At the PBE0-D3(BJ)//ωB97X-D3(BJ) level, the polar dissociation of an isolated BF(OH$_2$) molecule to B(OH$_2$)⁺ and F⁻ by electron impact (remark: not checked against measurements; the neutral has a lower form) shows a thermochemical threshold energy at 0 K of 10.58 eV.
At the ωB97M-V//ωB97X-D3(BJ) level, the gas-phase dissociative ionization e⁻ + GaMe2(iBu) → GaMe(iBu) + CH3⁺ + 2 e⁻ (remark: not checked against measurements) shows a thermochemical threshold energy at 0 K of 12.97 eV.